Simulation summary

HSE06 predicts that Tl2Ca3Cl8 (space group C2/m) has a theoretical minimum direct band gap of 5.70 eV and a theoretical band-gap energy (incl. SOC) of 5.29 eV. r2SCAN gives the Fe2AlB2 MAB phase (111) surface (remark: on (111), O next to Al, H to Fe) a r2SCAN activation energy for dissociation of adsorbed H2O of 0.60 eV, a dissociative adsorption barrier of gas-phase H2O (r2SCAN) of 0.13 eV, a r2SCAN dissociative adsorption energy of H2O (adjacent fragments) of -0.70 eV and a r²SCAN transition state energy for dissociative chemisorption of H2O of 0.135 eV. RPBE gives the (010) surface of NbGaGe (space group Cmcm) a RPBE-calculated nitrogen adsorption energy ΔE_N* of 0.63 eV. r2SCAN+rVV10 predicts that Tb(SeO3)I (space group Pnma) has a crystallographic density D_x of 5.58 g/cm3 and a formation energy ΔE_cp relative to the most competing phases of 54 meV per atom. r2SCAN+rVV10 gives a neutral Cu vacancy (V_{Cu}) in CuGeAsTe (space group Pca21) a vacancy-induced change in total magnetic moment of 0.00 μB. G0W0@r2SCAN (with r2SCAN's spin-orbit coupling added) gives BaZrO3 (space group R-3) a theoretical direct bandgap E_g,dir (G0W0 with SOC) of 6.35 eV and a smallest vertical gap minus band gap by single-shot GW including spin-orbit effects of 0.06 eV. r2SCAN+rVV10 predicts that the W3Ru5B2 (210) surface (space group P4/mbm) has an E_surf of 3.1 J/m^2. r2SCAN gives Rh4SnSb3 (space group Pm) a ΔE_f of -0.5 eV/atom. PBEsol predicts that the MgZr8 (131) surface (space group Cmcm) has an E_surf of 1.8 J/m^2. r2SCAN gives NiZnSb2 (space group P-3m1) a shear modulus of 40 GPa and a Young's modulus of elasticity of 103 GPa. RPBE gives the GdIr3B2 (11-21) surface (space group P6/mmm) (remark: relaxed again to a c axis 7% longer than its try's) a RPBE-calculated hydrogen adsorption energy ΔE_H* of -0.74 eV, an energy of adsorption of CO (GGA-RPBE) of -2.063 eV and a ΔE(*H) − ΔE(*CO) (GGA-RPBE) of 1.33 eV. r2SCAN gives LuFe2BC (space group Cmcm) a maximum atomic magnetic moment μ_max of 1.87 μB, a magnetic polarization J of 0.00 T, an absolute DOS spin polarization at E_F of 0.00 % and a ferromagnetic stabilization energy relative to the lowest competing magnetic order of -99 meV per magnetic atom. HSE06 predicts that barium manganese niobate (space group P-3m1) has a theoretical E_gap of 2.9 eV. HSE06 predicts that BaHgO2 (space group R-3m) has a theoretical E_gap of 4.0 eV. G0W0@r2SCAN gives spinel ZnGa2O4 (space group Fd-3m) an offset of the lowest direct bandgap above the fundamental bandgap in one-shot GW before excitonic corrections of 0.25 eV. r2SCAN+rVV10 predicts that the Ag8Sn3VTe4S8 (113) surface (space group Fmm2) has an E_surf of 0.5 J/m^2. r2SCAN predicts that Ca4Au5Ge3 (space group Cm) has a crystallographic density D_x of 8.83 g/cm3, a formation energy ΔE_cp relative to the most competing phases of 2 meV per atom, a cohesive energy (E_coh) of 3.87 eV/atom and a density of states at the Fermi energy of 0.35 per eV per atom. r2SCAN gives Fe3Ni4Al (space group I4/mmm) a crystallographic density D_x of 7.82 g/cm3, a formation energy ΔE_cp relative to the most competing phases of 39 meV per atom, a cohesive energy (E_coh) of 4.74 eV/atom and a density of states at the Fermi energy of 0.47 per eV per atom. r2SCAN predicts that FeBeB (space group Cmcm) has a total magnetic moment per atom of 0.0 μB per atom. HSE06 predicts that Sr2Cu2ZrSe5 (space group C2/m) has a theoretical minimum direct band gap of 0.83 eV and a theoretical band-gap energy (incl. SOC) of 0.50 eV. HSE06 gives Tl2BaCr2O8 (space group R-3m) a theoretical E_gap of 4.0 eV. r2SCAN+rVV10 predicts that In2GeTe (space group I-42d) (remark: no self-trapped carrier was found) has a self-trapping energy E_ST of a hole of 0.00 eV. r2SCAN predicts that the (110) surface of NiPdSi2 (space group Pmc21) (no spin) has an E_vac − E_F of 4.8 eV. r2SCAN+rVV10 gives the (010) surface of Pb4Sn11WTe16 (space group I4/mmm) an E_surf of 0.3 J/m^2.